Calculated properties

Q: What does HSEsol give for tetragonal ZrTiCuIn intermetallic [P4mm, #99]?
A: The density of states within about 0.2 eV of the Fermi level is 0.587 states/eV per atom.

Task: estimate the r²SCAN+SOC result for trigonal V<sub>6</sub>CN<sub>2</sub> [P312, #149] (same cell size and shape as Ta<sub>6</sub>CN<sub>2</sub>).
Answer: density of states within about 0.2 eV of the Fermi level 0.751 states/eV per atom

Q: What does PBEsol give for cubic HfTaNbIr intermetallic [F-43m, #216]?
A: The density of states within about 0.2 eV of the Fermi level is 0.792 states/eV per atom, the mean Fermi velocity is 3.570 10⁵ m/s, the shear modulus (Hill average) is 87.40 GPa, the Young's modulus (Hill average) is 231.4 GPa, the elastic constant C11 is 355.8 GPa and the elastic constant C12 is 150.4 GPa.

Task: estimate the HSE06 result for hexagonal Ti<sub>4</sub>GaC<sub>2</sub>P [P-6m2, #187].
Answer: density of states within about 0.2 eV of the Fermi level 0.382 states/eV per atom

Q: What does r2SCAN give for orthorhombic Nb<sub>2</sub>Pd<sub>2</sub>LiAg intermetallic [Amm2, #38]?
A: The density of states within about 0.2 eV of the Fermi level is 0.694 states/eV per atom.

Q: What does BEEF-vdW give for cubic strontium indium oxide Sr<sub>3</sub>InO [Pm-3m, #221] ((001) plane strained biaxially by -2%)?
A: The density of states within about 0.2 eV of the Fermi level is 0.852 states/eV per atom and the mean in-plane stress, positive in tension is -0.942 GPa.

Q: What does HSE06 give for trigonal SrMgIn<sub>2</sub>Zn<sub>2</sub> intermetallic [P-3m1, #164]?
A: The density of states within about 0.2 eV of the Fermi level is 0.330 states/eV per atom.

Task: estimate the r2SCAN result for trigonal Sb<sub>2</sub>AlP<sub>2</sub>As [P-3m1, #164].
Answer: density of states within about 0.2 eV of the Fermi level 0.346 states/eV per atom, shear modulus (Hill average) 44.80 GPa, Young's modulus (Hill average) 114.2 GPa, elastic constant C11 135.9 GPa, elastic constant C12 54.55 GPa and elastic constant C13 60.94 GPa

Task: estimate the rev-vdW-DF2 result for Ti3Se2Te4 [P-3m1].
Answer: density of states within about 0.2 eV of the Fermi level 0.510 states/eV per atom

Q: What does GFN1-xTB (tight binding) give for WNbS2Se2 [P-6m2]?
A: The density of states within about 0.2 eV of the Fermi level is 0.844 states/eV per atom.

Task: estimate the optPBE-vdW result for hexagonal TaAu<sub>2</sub> intermetallic [P6<sub>3</sub>/mmc, #194] (same cell size and shape as TaRh<sub>2</sub>).
Answer: density of states within about 0.2 eV of the Fermi level 0.575 states/eV per atom

Q: What does PBEsol give for BaCuNiGa [R3m]?
A: The density of states within about 0.2 eV of the Fermi level is 0.707 states/eV per atom, the mean Fermi velocity is 4.211 10⁵ m/s, the Drude plasma energy (mean over directions) is 4.494 eV, the Drude plasma energy (in the basal plane) is 5.108 eV, the Drude plasma energy (along c) is 2.900 eV and the resistivity times mean free path, ρλ (mean over directions) is 12.39 10⁻¹⁶ Ω m².

Task: estimate the MN12-SX result for trigonal indium gallium telluride In<sub>2</sub>GaTe<sub>3</sub> [P-3m1, #164] ((0001) plane strained biaxially by +2%).
Answer: density of states within about 0.2 eV of the Fermi level 0.456 states/eV per atom

Task: estimate the HSE06 result for Heusler TiRu<sub>2</sub>Al.
Answer: density of states within about 0.2 eV of the Fermi level 0.695 states/eV per atom and mean Fermi velocity 4.083 10⁵ m/s

Task: estimate the r²SCAN+SOC result for Pt2CoAl [P4/mmm].
Answer: density of states within about 0.2 eV of the Fermi level 0.388 states/eV per atom, largest spin moment on one atom 1.956 μB and largest orbital moment on one atom, in size 0.047 μB

Task: estimate the r2SCAN result for L12 Au<sub>3</sub>Li.
Answer: density of states within about 0.2 eV of the Fermi level 0.314 states/eV per atom, mean Fermi velocity 7.969 10⁵ m/s, Drude plasma energy (mean over directions) 6.654 eV and resistivity times mean free path, ρλ (mean over directions) 11.84 10⁻¹⁶ Ω m²